Calculated properties

MgCd3Zn2Te5Se [Cm, monoclinic]
functional: MACE-MPA-0 (machine-learned potential)
ΔHf: -0.56 eV/atom

cesium mercury indium chloride CsHgInCl6 [P312, trigonal]
functional: HSE
average electron effective mass: 0.66 m_0

scheelite-type scandium vanadate, (001) facet, 13.2 Å film
functional: PBEsol+U
γ_surf: 0.64 J/m²

ordered Hf0.5Ti0.5MoN2 [C2/m, monoclinic]
functional: PBEsol+DMFT
max. long-lived d moment (PM state): 0.125 Bohr magnetons
maximum equal-time d-shell moment: 1.664 Bohr magnetons

CuInSn2 [P4/mmm], (110) surface, 11.3 Å film
functional: AM05
vacuum work function: 3.91 eV

Na2Li2ZrS3O [Cm, monoclinic]
functional: r²SCAN
average electron effective mass: 1.49 m_0

zirconium monotelluride [P4/nmm, tetragonal]
functional: r2SCAN+D3(BJ)
ΔHf: -1.03 eV/atom

ordered Cs0.2K0.8H [C2/m, monoclinic]
functional: GGA-PBEsol
ΔHf: -0.20 eV/atom